First-principles data

Task: estimate the r2SCAN result for LiMnCoSb [F-43m].
Answer: ΔHf -0.20 eV/atom

Task: estimate the r2SCAN result for Ti2Fe7Al2Si [Immm].
Answer: shear modulus G 135 GPa and E-modulus 325 GPa

Q: What does HSE06 give for CaGe3Se4 [R3]?
A: The net magnetic moment μ is 0.00 μB/atom.

Q: What does r2SCAN give for the (11-20) face of La4Ti3O12 [R32]?
A: The surface energy per unit area is 1.23 J/m2.

Q: What does r2SCAN give for B2 MgAg [Pm-3m]?
A: The line resistivity at 8 nm linewidth and 300 K (square cross-section, r2SCAN) is 12.8 μΩ-cm.

Q: What does Meep, on r2SCAN with the gap of HSE06 give for Sn2OIF [P21/m]?
A: The wire-grid PER at 248 nm is 42.6 dB and the WGP transmittance at 248 nm is 42 %.

Q: What does r2SCAN, harmonic give for eta-Ti4Cu2O?
A: The max. phonon freq. (r2SCAN) is 460 cm^-1, the softest cell-doubling zone-boundary phonon in r2SCAN (imaginary frequencies given as negative) is 82 cm^-1, the upper edge divided by lower edge of the lowest-frequency gap in the r2SCAN phonon spectrum (set to 1 without a gap) is 1.03 and the harmonic ρc_v(298 K) from r2SCAN is 2.76 MJ/(m³·K).

Task: estimate the r2SCAN+rVV10 result for In4Te2S [Pnnm].
Answer: shear modulus G 15 GPa and E-modulus 39 GPa

Q: What does Boltzmann equation in r2SCAN+rVV10 give for K2TlAsTe3 [P213] (temperature: 300)?
A: The Tr(κL)/3 at 300 K from DFT (r2SCAN) and the Boltzmann transport equation is 0.31 W/(m K), the smallest principal value of the lattice thermal conductivity tensor at 300 K from the Boltzmann transport equation with r²SCAN is 0.31 W/(m K), the max/min LTC anisotropy at 300 K (DFT-r2SCAN + BTE) is 1.00, the mean relative phonon linewidth at 300 K (dispersion-corrected r2SCAN) is 4.7 % and the relative coherence contribution to the lattice thermal conductivity at 300 K (dispersion-corrected r2SCAN) is 33 %.

Q: What does r2SCAN+rVV10 give for the (0001) surface of ZrI2 [R-3m]?
A: The surface energy per unit area is 0.14 J/m2.

Task: estimate the PBEsol result for trimanganese silicide (Mn3Si) [I4/mmm].
Answer: ρel-ph (T = 300 K, lowest-resistivity direction) 20.37 μΩ-cm, average phonon-limited current spin polarization 30 %, abs(mean current spin polarization), e–ph scattering only 30 % and maximum current spin polarization in any direction (electron–phonon scattering only) 84 %

Task: estimate the the Boltzmann equation for a metal (on r2SCAN's electron-phonon coupling, with PBEsol's spin-orbit correction) result for Mg4PdPtAg2 [P4/mmm] (spin-orbit: if heavy).
Answer: phonon-limited electrical resistivity at 300 K (r2SCAN, including any spin-orbit correction) 5.80 μΩ-cm, lowest principal value of ρe-ph at 300 K from r2SCAN with any correction for spin-orbit interaction 5.67 μΩ-cm, ratio of worst-direction to best-direction resistivity in r2SCAN, after any SOC correction 1.07, electron λ_mfp (300 K, r2SCAN, any SOC correction applied) 18.7 nm, Drude scattering time τ at 300 K 16.2 fs and line resistivity at 8 nm linewidth and 300 K (square cross-section, r2SCAN with any spin-orbit coupling correction) 16.7 μΩ-cm